Computed values

crystal & space group & theory & result \\
\hline
MnZn2 & I41/amd, no. 141 & r2SCAN & max. atomic moment 3.55 μB; net magnetization 0.00 T; absolute spin polarisation at the Fermi level 0.00 %; E(lowest non-FM order) − E(FM) -10 meV per magnetic atom \\
MgTiN2 & P2/c, no. 13 & r2SCAN & volume per atom 9.8 Å^3/atom \\
BaLa2PtO5 & P4/mbm, no. 127 & r2SCAN & formation energy from the elements -2.90 eV per atom \\
Zn5SeS4 & I-4 & r²SCANh, of the electrons alone, at long wavelengths & birefringence Δn 0.002; optical index n 2.313 \\